Computed values

The etch step (*Si)GeF3 + *Si-F → *Si + *Si + GeF4(g) (GeF4 leaving, with a neighbour's F; once the site has reacted with 2 F2; Ge in place of the reacting Si atom) on Si(100)-(2×1):F with one F on each dimer atom (1.18 nm² cell) was studied in transition-state theory on r²SCAN+rVV10 (remark: this method missed its lab check on barriers), where its log10(k/s⁻¹) for barrier crossing at 25 °C equals -28.0, its log10(k/s⁻¹) for barrier crossing at 250 °C equals -10.1 and its log10(k/s⁻¹) for barrier crossing at 600 °C equals -0.6. Within HSE06 + transition-state theory with r²SCAN prefactors, H_i in a-In-Ga-Sn-O (In:Ga:Sn = 4:1:1) (155-atom sample no. 1) (remark: a learned potential made the glass; the activation energy is too high, to judge by measurements) is found to have a log10 D (cm²/s) at 100 °C, q = +1 of -19.5, a log10 D (cm²/s) at 200 °C, q = +1 of -15.8, a log10 D (cm²/s) at 300 °C, q = +1 of -13.4 and a log10 D (cm²/s) at 400 °C, q = +1 of -11.7. Ru(Me-amd)2(CO)2 adsorbed on Al-terminated RuAl(100) (Me-amd: N,N'-dimethylacetamidinate) was studied in r²SCAN+rVV10//rev-vdW-DF2 (remark: the same calculation in rev-vdW-DF2 missed its lab check), where its E_ad (negative = bound) equals -2.23 eV and its energy of formation from Ru(s), CH₄(g), NH₃(g), H₂O(g) and H₂(g) equals 12.69 eV. Co(iPr-amd)2 adsorbed on Al/Co-terminated CoAl(110) (iPr-amd: N,N'-diisopropylacetamidinate) was studied in rev-vdW-DF2 (remark: the program warned about an electronic state), where its shortest bond between an Co atom of the adsorbate and an Co atom of the surface equals 2.40 Å, its shortest Co-Al distance (adsorbate Co, surface Al) equals 2.66 Å, its shortest N-Al distance (adsorbate N, surface Al) equals 2.04 Å, its max. C-C bond length (adsorbate) equals 1.53 Å, its internal Co-N bond length of the adsorbate equals 1.97 Å and its longest carbon-nitrogen bond length in the adsorbate equals 1.50 Å. Within B3LYP-D4/C-PCM with no outer waters, the aqueous [Hf(C₃H₆NO₂)(OH)₃(H₂O)] complex (distorted octahedral, singlet, ligand bound by 1 amine N and 1 carboxyl O; ligand, in any protonation state: β-alaninate) is found to have a distance from the Hf center to the coordinated carboxyl oxygen of 2.126 Å, a Hf–N_amine bond distance of 2.387 Å, a min. bond length (Hf-OH) of 2.002 Å, a longest Hf–OH bond of 2.025 Å and a length of the Hf–O(aqua) bond of 2.349 Å. RhSn₂ (Cmce) (r2SCAN structure, axes b < c < a) was studied in r²SCAN + Boltzmann transport with a constant mean free path (remark: not checked against measurements), where its Δρ_⊥/ρ_0 (orbital, averaged over three axes, Bλ = 100 T·nm) equals 4.0 %, its Δρ_⊥/ρ_0 (orbital, averaged over three axes, Bλ = 1000 T·nm) equals 110 %, its longitudinal orbital MR (three-axis average, field × mean free path = 100 T nm) equals 2.1 % and its longitudinal orbital MR (three-axis average, field × mean free path = 1000 T nm) equals 28 %. Within GGA-PBEsol, Y₅Al₃C₄ (P4/mbm) (r2SCAN structure) is found to have a G/A (ballistic) across (001) of 0.309 ×10¹⁵ S/m², a G/A (ballistic) across (100) of 0.196 ×10¹⁵ S/m², a G/A (ballistic) across (110) of 0.207 ×10¹⁵ S/m², a G/A (ballistic) across (101) of 0.303 ×10¹⁵ S/m² and a G/A (ballistic) across (111) of 0.296 ×10¹⁵ S/m². Si on Ga's site next to interstitial O in beta-Ga2O3 (C2/m) (in its lowest form at each charge) was studied in HSE (remark: not checked against measurements), where its lowest of the three principal elastic dipole components, charge +1, Fermi level pinned to the VBM (positive = lattice dilation) equals 1.4 eV, its intermediate principal component of the defect elastic dipole in charge state +1, Fermi energy at the valence-band maximum, positive for a defect that expands the host equals 5.9 eV and its maximum principal elastic dipole, charge +1, E_F − E_VBM = 0 (positive for expansion) equals 17.2 eV. Within CCSD(T)//ωB97X-D3(BJ), the gas-phase ion-pair formation e⁻ + 1,4-C6H4F2 → C6H3F2⁺ (SMILES Fc1[c]cc(F)cc1) + H⁻ + e⁻ (parent molecule: 1,4-difluorobenzene) (remark: not checked against measurements) is found to have a thermochemical threshold at 0 K of 13.48 eV. An In atom (with a share of the trapped electrons; neighbours O at 2.14, 2.20, 2.30 and 2.36 Å; nearest metal In at 2.93 Å; 2.85 Å from the defect) at interstitial H (charge -1; as a hydroxyl; nearest metals Ga at 2.5 Å, In at 2.7 Å, In at 2.9 Å, In at 2.9 Å and Zn at 3.0 Å) in amorphous InGaZnO₄ (a-InGaZnO₄) was studied in r²SCAN ΔSCF (remark: not checked against measurements; a learned potential made the glass; it may ionize in a larger cell; metals trap two of the electrons, and in HSE06 such forms are almost never as stable as charge +1; includes a lasting rearrangement of the glass; without the cell's charged background, about 0.2 eV higher per unit of positive charge), where its core-electron binding energy shift ΔCEBE of In 3d from the In mean in the defect-free film equals -0.72 eV. Gd,F-codoped polar orthorhombic Hf₀.₅Zr₀.₅O₂ (Pca2₁) with Gd on 3.12% of cation sites and F on 1.56% of anion sites (stress-free, one quasi-random Zr16Hf15GdO63F cell, uniform polarization reversal through the tetragonal structure) was studied in HSE06 on r²SCAN+rVV10 geometries (remark: not checked against measurements), where its ferroelectric switching energy barrier equals 56.5 meV per formula unit. MoCl5 adsorbed on a full inhibitor layer of trimethoxy(propyl)silane (bound by Si(nPr)(OMe)3 → SiC6H15O3* + ½ H2; 1.8 per nm²), less one molecule per cell, on clean (111) surface of platinum (1.67 nm² cell) was studied in r²SCAN+rVV10 (remark: not checked against measurements), where its adsorption energy of the intact molecule, negative when bound equals -3.69 eV. Decohesion at a (100) layer of interstitial hydrogen atoms in molybdenum (Im3̄m) (10.07 H per nm² or 1 per primitive cell of the plane, neutral cell, cut between atomic planes 1.58 Å apart) was studied in PBEsol on rescaled r²SCAN geometries (remark: may be of another magnetic state; may depend on the slab's thickness), where its change in relaxed ideal work of fracture per H atom (energy at the new surface minus that in the bulk, negative if embrittling) equals -1.13 eV and its relative change in relaxed W_sep vs. the pure crystal equals -25.9 %. a short-circuited Ru(0001)/Hf₀.₅Zr₀.₅O₂(111)/Ru(0001) capacitor with a polar Pca2_1 film (6 cation planes thick, ordered alloy, hcp Ru strained to fit the film, abrupt single-domain model, polarization counted from cubic fluorite, with 1/2 F added for each outermost cation at its top interface, polarized toward the top interface) was studied in LDA on r²SCAN+rVV10 geometries (remark: the same calculation in HSE06 missed its lab check), where its conduction-band offset from the electrode Fermi level (P away from the interface) equals 1.56 eV, its electron barrier height for polarization directed toward the interface equals 1.78 eV, its p-type SBH (polarization away from the interface) equals 2.46 eV and its hole barrier height for polarization directed toward the interface equals 2.24 eV. gaseous IrOF4⁺ (singlet, cation of: tetrafluorooxoiridium) was studied in ωB97X-D3(BJ), where its Ir-O internuclear distance equals 1.608 Å, its Ir(center)–F(ligand) distance equals 1.814 Å, its smallest F–Ir–F bond angle equals 83 degrees, its largest F–Ir–F bond angle equals 139 degrees and its angle between the Ir–F and Ir–O bonds equals 110 degrees. Within B2GP-PLYP-D3(BJ)//ωB97X-D3(BJ), the gas-phase dissociative electron attachment e⁻ + ScEtCl2 → ScEtCl⁻ + Cl (remark: not checked against measurements) is found to have a thermochemical threshold at 0 K of 4.45 eV. Within r²SCAN, an O atom (bonded to 1 In and 2 Zn; 2.88 Å from the defect) at interstitial H (charge -1; as H on metal; nearest metals Zn at 1.7 Å, In at 2.0 Å, Zn at 2.5 Å, Ga at 3.1 Å and Zn at 3.1 Å) in non-crystalline In–Ga–Zn oxide with [In]:[Ga]:[Zn] = 1:1:2 (remark: not checked against measurements; a learned potential made the glass; usually not the lowest form at this charge; without the cell's charged background, about 0.2 eV higher per unit of positive charge; with the core hole its sign may differ) is found to have an O 1s BE shift (initial state only) vs. mean O BE of the defect-free film of -0.41 eV and an O 1s binding energy shift without final-state effects, relative to the same atom in the absence of the defect of -0.30 eV. an isolated neutral Xe–Cs atom pair (lowest electronic state found, relative to the separate atoms) was studied in scalar-relativistic CCSD(T) (remark: not checked against measurements), where its energy relative to the separated atoms at R = 1.5 Å equals 73.26 eV, its energy relative to the separated atoms at R = 1.6 Å equals 55.45 eV, its energy relative to the separated atoms at R = 1.8 Å equals 31.41 eV, its energy relative to the separated atoms at R = 2 Å equals 17.76 eV, its energy relative to the separated atoms at R = 2.2 Å equals 10.09 eV and its energy relative to the separated atoms at R = 2.4 Å equals 5.705 eV. Within DD-PBE0 + transition-state theory with r²SCAN prefactors, an O vacancy in amorphous In-Zn oxide (In:Zn = 1:5) (150-atom sample no. 4) (remark: a learned potential made the glass; not checked against measurements; the highest saddle's energy is only estimated) is found to have an Arrhenius E_a of defect diffusivity D, charge +2, 100–400 °C of 1.21 eV and an Arrhenius pre-exponential of the diffusivity as log10(D_0 in cm²/s), q = +2, T = 100–400 °C of -0.9. Within RPBE, interfacial Si in the Rh(111)/Ti-TiN(111) coincidence interface (Ti-terminated TiN) (one solute atom per 1.00 nm², matched at 16:13 surface cells, rotated by 13.9°, TiN strained by -0.4% and -0.4%) (remark: the same calculation in r2SCAN missed its lab check; an idealized interface, with no sites tried inside the TiN; the conductor would break within itself first) is found to have a Δ(2γ_int) per solute atom in the Rice-Wang model, solute on the Rh fracture surface (negative = embrittling) of -0.54 eV. Within HSE, wurtzite GaN with Sr on 4.17% of the cation sites and Zr on 4.17% of the cation sites (stress-free, one quasi-random Ga44Sr2Zr2N48 cell) (remark: not checked against measurements) is found to have an open-circuit LA velocity along c, v_L^D of 7.60 km s⁻¹. the aqueous cleavage of the Zn-O bond of Zn(OH)(H2O)2-OSn(OH)3 (a cluster model of an oxide of In, Ga, Zn or Sn, such as IGZO or ITO) by HF with H3O⁺ (3 further explicit waters, etchant at 1 mol/L, its parts already together, a path on which the metal first binds the new group) was studied in ωB97M-V/SMD//B3LYP-D4 (remark: this method missed its lab check; the metal has fewer neighbors than in many solids, so may react far more easily than its film; the metal may hold too few waters; ωB97M-V's barriers on metals are below measured ones; forms with a further bridge, which can be much lower, were left out), where its gas-phase electronic contribution to the activation free energy at 25 °C equals 69.0 kJ mol⁻¹, its ΔΔG‡_solv (continuum model, 25 °C) equals -37.5 kJ mol⁻¹, its ZPE part of the Gibbs barrier (25 °C) equals -9.6 kJ mol⁻¹, its thermal enthalpy contribution to the Gibbs free energy of activation at 25 °C equals 2.1 kJ mol⁻¹ and its contribution of the entropy of activation to ΔG‡ at 25 °C (−TΔS‡) equals -6.0 kJ mol⁻¹. Within PBE0-D3(BJ)/SMD//B3LYP-D4 with 12 explicit outer waters, the reaction [MoO₂(OH)₂(H₂O)] + C₉H₇NO ⇌ [MoO₂(C₉H₆NO)(OH)(H₂O)] + H₂O in aqueous solution (ligand, in any protonation state: 8-hydroxyquinolinate) (remark: not checked against measurements, and ωB97M-V/SMD's mean absolute error on binding constants is 1.8 log units) is found to have a decimal logarithm of the equilibrium constant K at 25 °C of 7.1. Geᵢ in theta-aluminium oxide (C2/m) (in the lowest form on its migration path) was studied in HSE (remark: not checked against measurements), where its relaxation volume in charge state 0 equals 21.5 Å³.